Simulation summary

Q: What does harmonic transition-state theory on r²SCAN+rVV10//rev-vdW-DF2 give for the reaction MoCp(NO)* → Mo(Cp)* + NO* on Mo(110) (remark: the same calculation in rev-vdW-DF2 missed its lab check on barriers; an adsorbate's ring lies on the surface, and has nearly left its metal; only an estimate, as no saddle converged)?
A: The log10 of the backward rate constant in s⁻¹ (300 °C, per site at unit coverages) is 5.2.

Q: What does DD-PBE0 on HSE06 geometries give for S at the O position adjacent to Zr at the Si position in alpha-quartz silicon(IV) oxide (charge +3, spin 1/2, about C1 symmetry, nucleus: Zr with 6 O at 1.88 to 2.63 Å, part of the defect, 3.82 Å from the atom with the most spin)?
A: The quadrupole coupling eQVzz/h of ⁹¹Zr is -55.7 MHz and the net spin on the atom (in its Voronoi cell) is 0.002 electrons.

Q: What does rev-vdW-DF2//r²SCAN+rVV10 give for the reaction H(surface) + 1/2 Cl2(g) → Cl(surface) + 1/2 H2(g) on partially Cl-substituted Ge(111):H (one H per top Ge atom, 4.8 H nm⁻² exchanged for Cl) (1.25 nm² cell) (remark: r2SCAN+rVV10 missed its lab check on metals)?
A: The mean reaction energy (from zero up to this coverage) is -1.56 eV.

Q: What does rev-vdW-DF2 give for Si2Cl6(ads) → SiCl2SiCl3(ads) + Cl(ads) on MoSi2(112) (tetragonal, Si termination, Br precoverage 4.8 nm⁻²) (1.24 nm² cell) (remark: the surface itself rearranges; the layer rearranges into a higher form than its reference, and a lower one may exist; the saddle is mainly another motion than the bond's breaking)?
A: The Si-Cl distance in the transition state (breaking bond) is 2.22 Å, the magnitude of the transition state's imaginary frequency (rigid slab) is 11 cm-1, the net Bader charge on the adsorbate in the transition state is -0.50 e and the zero-point correction to the forward barrier is -0.03 eV.

Q: What does r²SCAN+rVV10 give for a C atom (in a molecule with no bond to the surface; bonded to H, O and C) of intact adsorbed butanal on hydroxylated α-Al2O3(0001) slab carrying 15.3 bridging OH groups per square nanometer of surface (coverage 0.73 per nm²)?
A: The bond length C-H is 1.11 Å, the bond length C-O is 1.22 Å, the bond length C-C is 1.49 Å and the height above the adsorbate-free surface's top heavy atom is 2.6 Å.

Q: What does r2SCAN give for potassium tantalum oxide in No. 221 (cubic perovskite structure, in shear on (001) along [110], other stresses relaxed) (remark: past the first instability in r2SCAN)?
A: The true shear stress (at 49% shear strain) is 37.2 GPa.

Task: estimate the ωB97M-V/SMD//B3LYP-D4 with no outer waters result for the aqueous [V(C4H4O6)(H2O)4]⁺ ion (octahedral, triplet, ligand bound by 1 alcohol O and 1 carboxyl O, protonated at alcohol O and carboxyl O; ligand, in any protonation state: L-tartrate).
Answer: HOMO energy -9.457 eV, LUMO energy (may be a diffuse state) -0.044 eV, continuum solvation energy -483.9 kJ/mol and dipole moment (about the center of mass) 23.12 D

Task: estimate the rev-vdW-DF2 result for an ordered monolayer of the amine C18H39N (R-NH2 → RNH2*, R = octadecyl) on bare rutile TiO2(110) (5.23 molecules per nm², 2 per cell) (remark: not checked against measurements; sensitive to the slab's thickness; not every molecule is bonded to the surface).
Answer: reaction energy per molecule (from the uncoated surface and the gas, negative if favourable) -2.42 eV and reaction energy per area (from the uncoated surface and the gas, negative if favourable) -12.7 eV/nm²

Task: estimate the ωB97M-V/C-PCM//B3LYP-D4 result for the reaction of H2O2 with Hf(OH)F2–OHf(OH)3 (model compound for HfO2) in water that cleaves the Hf–O linkage but not the reagent's O–O bond (3 further explicit waters, etchant at 1 mol/L, a path on which the metal first binds the new group) (remark: this method missed its lab check; the change with temperature is unreliable; the metal has fewer neighbors than in many solids, so may react far more easily than its film; the metal may hold too few waters; ωB97M-V's barriers on metals are below measured ones; forms with a further bridge, which can be much lower, were left out).
Answer: log10 of the Eyring rate per bond in s⁻¹ (80 °C, 1 mol/L of etchant) 1.8

Q: What does r²SCAN+rVV10 give for gadolinium-doped HfO2 in the polar Pca2_1 phase, Gd on 6.25% of cation sites with compensating V_O on 1.56% of O sites (clamped to the polar phase's (001) plane at 0% biaxial strain, in its own lowest orientation, one quasi-random Hf30Gd2O63 cell) (remark: not checked against measurements; 4f levels left out)?
A: The computed band gap (counting any defect levels) is 3.80 eV.

Task: estimate the r2SCAN result for holmium-doped Hf0.5Zr0.5O2 in the polar Pca2_1 phase, Ho on 18.8% of cation sites with compensating V_O on 4.69% of O sites (stress-free, one quasi-random Hf13Zr13Ho6O61 cell) (remark: the polar phase is strongly distorted; a more distorted form of the stress-free polar phase is lower).
Answer: mean static permittivity (at fixed strain) 25.7, static permittivity along the long axis a (at fixed strain) 22.3, static permittivity along b (at fixed strain) 24.9 and static permittivity along the polar axis c (at fixed strain) 30.0

Q: What does r²SCAN ΔSCF give for Li on Be's site next to a vacancy of O in wurtzite BeO in P63mc (charge -1, atom: Li with 3 O at 1.83 to 1.85 Å, part of the defect) (remark: such values missed their lab check, which had only other elements)?
A: The core-level Li 1s binding-energy shift (relative to Li on Be's site at charge -1) is -0.04 eV, the initial-state part of the Li 1s shift (relative to Li on Be's site at charge -1) is 0.28 eV and the final-state (screening) part of the Li 1s shift (relative to Li on Be's site at charge -1) is -0.32 eV.